DFT results

formula & system & method & remark & ⟨d⟩ of the stretching bonds [Å] \\
\hline
OH-terminated α-cristobalite SiO2(101) with 4.9 single Si-OH groups per nm² & band of the symmetric C-H stretch of CH3 bonded to N (6 modes per cell) at the reacting site after the step O-H* + Mo(NMe2)4 → O-Mo(NMe2)3* + HNMe2, 1.6 nm² supercell & DFT-PBEsol & the product may have lower forms & 1.109 \\